Calculated properties

According to harmonic transition-state theory on RPBE//rev-vdW-DF2, the reaction Rh(Me-amd)(CO)2* + O* → Rh(Me-amd)(CO)* + CO2* on Rh(111) (Me-amd: N,N'-dimethylacetamidinate) (remark: the saddle is only one stage's, and another may be higher; DFT didn't follow the whole path) has a log₁₀(k_1/s⁻¹), forward step, per site with θ = 1 for each adsorbed reactant, T = 200 °C of -1.6, a log₁₀(k_1/s⁻¹), forward step, per site with θ = 1 for each adsorbed reactant, T = 300 °C of 1.1, a log₁₀(k_1/s⁻¹), forward step, per site with θ = 1 for each adsorbed reactant, T = 400 °C of 3.0 and a log10 of the reverse rate constant in s⁻¹ at 300 °C, per site at unit coverages of -2.7.